Computed values

- β-Si$_3$N$_4$(10$\bar{1}$0) terminated with 4.5 NH$_2$ and 4.5 NH groups per nm², reaction NH2* + HCOOH → O2CH* + NH3 (surface group's replacement), 1.32 nm² cell: transition-state theory on HSE06-D3(BJ)//r2SCAN+rVV10 (remark: not checked against measurements; a barrierless path may exist) base-10 logarithm of the per-site rate (s⁻¹, per free site) of barrier crossing from the gas at 1 Torr and 200 °C -1.7, base-10 logarithm of the per-site rate (s⁻¹, per free site) of barrier crossing from the gas at 1 Torr and 300 °C -1.3, base-10 logarithm of the per-site rate (s⁻¹, per free site) of barrier crossing from the gas at 1 Torr and 400 °C -1.0, log10 of the rate constant in s⁻¹ from the adsorbed state at 100 °C -3.3, log10 of the rate constant in s⁻¹ from the adsorbed state at 200 °C 0.0, log10 of the rate constant in s⁻¹ from the adsorbed state at 300 °C 2.1
- H-passivated Si(100)-(2×1), each dimer atom bonded to one H, reaction Si-H* + HfCl4 → Si-HfCl3* + HCl (ligand exchange on a hydrogen-ended surface), 1.18 nm² cell: transition-state theory on r2SCAN+rVV10 (remark: not checked against measurements; the products lie above the transition state) base-10 logarithm of the per-site rate (s⁻¹, per free site) of barrier crossing from the gas at 1 Torr and 100 °C -15.4, base-10 logarithm of the per-site rate (s⁻¹, per free site) of barrier crossing from the gas at 1 Torr and 200 °C -11.8, base-10 logarithm of the per-site rate (s⁻¹, per free site) of barrier crossing from the gas at 1 Torr and 300 °C -9.4, base-10 logarithm of the per-site rate (s⁻¹, per free site) of barrier crossing from the gas at 1 Torr and 400 °C -7.7, log10 of the rate constant in s⁻¹ from the adsorbed state at 100 °C -9.2, log10 of the rate constant in s⁻¹ from the adsorbed state at 200 °C -4.5
- α-cristobalite SiO$_2$(101) surface with 4.9 single silanols/nm², etch step (*O)3SiCl + H2O(g) → (*O)2SiCl(OH) + *OH (H2O breaking the Si-O back bond), 1.63 nm² cell: transition-state theory on rev-vdW-DF2//r2SCAN+rVV10 (remark: r2SCAN+rVV10 missed its lab check on barriers; a higher saddle may lie on the way) log10 reaction rate (s⁻¹ per free site, from gas, 1 Torr, 25 °C) -14.7, log10 reaction rate (s⁻¹ per free site, from gas, 1 Torr, 250 °C) -7.5, log10 reaction rate (s⁻¹ per free site, from gas, 1 Torr, 600 °C) -3.6, log10 of the rate constant in s⁻¹ for reaction from the adsorbed state at 25 °C -13.7, log10 of the rate constant in s⁻¹ for reaction from the adsorbed state at 250 °C -2.7, log10 of the rate constant in s⁻¹ for reaction from the adsorbed state at 600 °C 3.1
- H/Si(110) surface, H-covered everywhere but the reaction site, reaction SiH3CH3(g) → SiH2CH3* + H* (dissociative adsorption) at two bonded surface atoms (bare Ge and bare Ge), 1.25 nm² cell: transition-state theory on r2SCAN+rVV10 (remark: this method missed its lab check on barriers) base-10 logarithm of the per-site rate (s⁻¹, per free site) of barrier crossing from the gas at 1 Torr and 400 °C -0.6, base-10 logarithm of the per-site rate (s⁻¹, per free site) of barrier crossing from the gas at 1 Torr and 600 °C 0.0, base-10 logarithm of the per-site rate (s⁻¹, per free site) of barrier crossing from the gas at 1 Torr and 800 °C 0.4, base-10 logarithm of the per-site rate (s⁻¹, per free site) of barrier crossing from the gas at 1 Torr and 1000 °C 0.7, log10 of the rate constant in s⁻¹ from the adsorbed state at 400 °C 7.0, log10 of the rate constant in s⁻¹ from the adsorbed state at 600 °C 8.1
- Ge(111) surface with Cl termination, reaction SiH4(g) + Cl* → H* + SiH3Cl(g) (exchange with a surface group; the two bonds swap partners) at a surface Ge atom, 1.25 nm² cell: transition-state theory on r2SCAN+rVV10 (remark: not checked against measurements) base-10 logarithm of the per-site rate (s⁻¹, per free site) of barrier crossing from the gas at 1 Torr and 300 °C -11.7, base-10 logarithm of the per-site rate (s⁻¹, per free site) of barrier crossing from the gas at 1 Torr and 400 °C -9.5, base-10 logarithm of the per-site rate (s⁻¹, per free site) of barrier crossing from the gas at 1 Torr and 500 °C -7.9
- stepped H-terminated 4H-SiC(000$\bar{1}$) surface with bilayer-high steps, reaction AlCH3(g) + H* → AlH(CH3)* (insertion in a surface bond) at a surface Si atom at a step's edge, 2.62 nm² cell: transition-state theory on HSE06-D3(BJ)//r2SCAN+rVV10 (remark: not checked against measurements) base-10 logarithm of the per-site rate (s⁻¹, per free site) of barrier crossing from the gas at 1 Torr and 1100 °C 0.1, base-10 logarithm of the per-site rate (s⁻¹, per free site) of barrier crossing from the gas at 1 Torr and 1350 °C 0.6, base-10 logarithm of the per-site rate (s⁻¹, per free site) of barrier crossing from the gas at 1 Torr and 1600 °C 0.9, log10 of the rate constant in s⁻¹ from the adsorbed state at 1100 °C 7.4, log10 of the rate constant in s⁻¹ from the adsorbed state at 1350 °C 8.1, log10 of the rate constant in s⁻¹ from the adsorbed state at 1600 °C 8.7
- H-passivated Si(001)-2×1, except at the reaction site, with a single As atom in the closest non-bonded top-layer site of the same type, reaction SiH2Cl2(g) → SiH2Cl* + Cl* (dissociative adsorption) at the two atoms of one dimer (bare Si and bare Si), no H on As, 2.36 nm² cell: transition-state theory on HSE06-D3(BJ)//r2SCAN+rVV10 (remark: r2SCAN+rVV10 missed its lab check on barriers) base-10 logarithm of the per-site rate (s⁻¹, per free site) of barrier crossing from the gas at 1 Torr and 400 °C 4.6, base-10 logarithm of the per-site rate (s⁻¹, per free site) of barrier crossing from the gas at 1 Torr and 600 °C 3.9, base-10 logarithm of the per-site rate (s⁻¹, per free site) of barrier crossing from the gas at 1 Torr and 800 °C 3.5, base-10 logarithm of the per-site rate (s⁻¹, per free site) of barrier crossing from the gas at 1 Torr and 1000 °C 3.2
- bare monoclinic HfO2(001), etch step CF3I(g) → CF3 (on 1 O) + I (on 2 Hf) (CF3I breaking its C-I bond), 1.06 nm² cell: transition-state theory on ωB97M-V//r2SCAN+rVV10 (remark: not checked against measurements; the surface is metastable, as it has a lower form) log10 of the rate per empty site in s⁻¹ for gas-phase reactant at 1 Torr crossing the barrier at 250 °C -11.8, log10 of the rate per empty site in s⁻¹ for gas-phase reactant at 1 Torr crossing the barrier at 600 °C -6.5, log10 of the rate constant (s⁻¹) from the adsorbed state at 25 °C -21.4, log10 of the rate constant (s⁻¹) from the adsorbed state at 250 °C -6.9, log10 of the rate constant (s⁻¹) from the adsorbed state at 600 °C 0.8